{"formula": "ZrNb2C2", "case": "(100) film, about 10 Å thick (on the ordered crystal's own axes), with Si for the outermost C", "xc": "HSE", "calculated VBM–CBM gap [eV]": 0.00}
{"formula": "AlRe8TiZr2", "sg": "P3m1, no. 156", "xc": "MACE-MPA-0 (machine-learned potential)", "Hill shear modulus [GPa]": 76.51, "Hill-averaged Young's modulus [GPa]": 210.0, "c11 [GPa]": 397.9, "c12 [GPa]": 228.3, "c13 [GPa]": 204.3, "c33 [GPa]": 396.6}
{"formula": "magnesium orthogermanate", "sg": "I41/amd, no. 141", "case": "Ti at the Mg position, substituted fraction x = 1/8", "xc": "DD-RSH-CAM", "remark": "doubtful: the moment doesn't fit the electron count, so bands are partly filled on this k-mesh", "calculated maximum bandgap in the neighbourhood of the Fermi energy [eV]": 2.768, "calculated E_LUMO − E_HOMO [eV]": 0.000, "total magnetic moment per cell [Bohr magnetons]": 1.5, "largest local magnetic moment (spin contribution) [Bohr magnetons]": 1.234, "expt.": "Mg2GeO4 (spinel, Fd-3m): optical gap = 5.1 eV (film, spectroscopic ellipsometry)"}
{"formula": "ZrAgCsF6", "sg": "P312, no. 149", "case": "neutral Cs vacancy defect, 54-atom supercell, referenced to the pure elements", "xc": "SevenNet-l3i5 (machine-learned potential)", "ΔE_f [eV]": 4.39}
{"formula": "AlCsSe2", "sg": "Ama2, no. 40", "case": "Cd at the Al position, substituted fraction x = 1/8", "xc": "HSE", "remark": "doubtful: the run may have ended in a false, metastable or unconverged electronic or spin state", "calculated maximum bandgap in the neighbourhood of the Fermi energy [eV]": 3.064, "largest local magnetic moment (spin contribution) [Bohr magnetons]": 0.223}
{"formula": "CoRu2Mn3As3(010) slab", "sg": "Amm2, no. 38", "case": "film thickness 5.5 Å", "xc": "MACE-MPA-0 (machine-learned potential)", "surface energy σ [J/m^2]": 1.28}
{"formula": "InRhY(10-10) slab", "sg": "P-62m, no. 189", "case": "film thickness 12.8 Å", "xc": "LDA", "remark": "doubtful: it includes the strain energy of another functional's geometry", "surface energy σ [J/m^2]": 1.57}
{"formula": "Ca2SiO4", "sg": "C2/c", "case": "(001) surface, 8.9 Å film", "xc": "HSE", "surface energy σ [J/m^2]": 0.71}